Within r2SCAN, of the electrons alone, at long wavelengths, Ca2O6SbSc (Fm-3m) is found to have a birefringence of 0.000 and a refractive index of 1.960. LiLaSb2 (P4/nmm) was studied in DFT-PBEsol, where its resistivity at 300 K equals 30 μΩ cm. Within DFT (r2SCAN), GeO4Po (I41/amd) is found to have a volume of 13 Å³/atom. KMo2TcTe3 (P21/m) was studied in r2SCAN+rVV10 (remark: the magnetic order is undecided), where its largest atomic moment equals 0.06 μB, its magnetisation equals 0.01 T, its size of the spin polarisation at Fermi level equals 16 % and its lead of parallel spins over the best other order equals 0.0 meV per magnetic atom. AsLiO5Th3 (R-3m) was studied in DFT (r2SCAN), where its volume equals 16 Å³/atom. Ti2SnC (titanium tin carbide) (R3m) was studied in DFT-PBEsol, where its magnetic moment equals 0.0 μB/atom. Bi2F7Rb (C2/m) was studied in DFT (r2SCAN), where its magnetic moment equals 0.0 μB/atom. Within DFT (r2SCAN), PPdRh (P-62m) (NM calculation) is found to have a volume of 14 Å³/atom.